Calculated properties

Compound & Symmetry & Case & Method & Remark & Net spin moment of the cell [μB] & Largest spin moment on one atom [μB] \\
\hline
MnCr2O4 & I41md & S substituting for O (site 1 of 2), 1 in 16 & r2SCAN+rVV10 & - & 0.000 & 4.387 \\
CaMg$_2$I$_6$ & - & V$_\text{I}^{×}$ (next to 3 Mg) in a sheet, 27-atom host supercell & GGA-PBEsol & - & 1 & 0.047 \\
SiO2 & R32 & Sb substituting for Si, 1 in 9 & GGA-PBE & - & 1.001 & 0.215 \\
ZrPtS$_4$ & P3m1, No. 156 & Cl$_\text{S}$ (site 2 of 4), with 6.25% chlorine & PBE+D3(BJ) & doubtful & 0.318 & 0.050 \\